DFT results

Crystal, Symmetry, Method, Result
CuCrTiS4, "Ima2, No. 46", r²SCAN, "electrons per atom (filled shells, Cu 3d) 9.6; band centre from the Fermi level (filled shells, Cu 3d) -2.30 eV; electrons per atom (filled shells, Cr 3d) 4.7; band centre from the Fermi level (filled shells, Cr 3d) -2.65 eV; electrons per atom (filled shells, Ti 3d) 2.6; band centre from the Fermi level (filled shells, Ti 3d) -3.49 eV"
NiPd5Au6, "Immm, No. 71", r²SCAN, mean Bader basin volume (Ni) 11.4 Å³; mean Bader basin volume (Pd) 15.2 Å³; mean Bader basin volume (Au) 17.3 Å³
C16H13Br2ClN2O3, "P21, No. 4", r²SCAN+rVV10, hole mass (at 11° from [101]) 1.9 m_e; hole mass (along b) 7.9 m_e; hole mass (at 8° from [10−1]) 16 m_e
Sr3SeO6, "R-3, No. 148", r²SCAN, bulk over shear modulus 3.25; longitudinal sound speed 5.57 km/s; transverse sound speed 2.60 km/s; mean sound speed 2.93 km/s; Debye temperature 363 K; minimum lattice thermal conductivity 1.0 W/(m K)